Computed values

rSCAN predicts that HP-LaPdSn has a theoretical band-gap energy of 0.00 eV. GGA-PBEsol gives Ag4Bi3Cu4Sb in No. 215 a DOS near EF (about ±0.4 eV) of 0.357 states/eV per atom, an ω_max(Γ) of the simulation cell of 177.2 1/cm and an AgCuSb–AgCuBi mixing energy (F-43m endmembers as reference) of 0.123 meV atom⁻¹. HSEsol gives BaNiO3 in No. 186 a theoretical band-gap energy of 3.19 eV. mBEEF gives CsIF6 in R-3m (remark: doubtful) a directional harmonic mean hole mass ⟨1/mh*⟩⁻¹ of 5.016 m_0. GGA-PBEsol predicts that AsB2N in No. 115 (+1.5% (001) biaxial strain, out-of-plane dimension fixed) has an energy relative to the unstrained structure of 5.803 meV atom⁻¹ and an average of the two in-plane principal stresses (tension taken as positive) of 6.973 GPa. MACE-MPA-0 (machine-learned potential) gives HgLi2SeSnTe3 in No. 8 a heat of formation of -0.55 eV atom⁻¹. LAK gives C2HfTiW in No. 160 a theoretical band-gap energy of 0.00 eV. optB86b-vdW gives STe2Zn3 in No. 9 an effective mass of electrons of 0.10 m_0.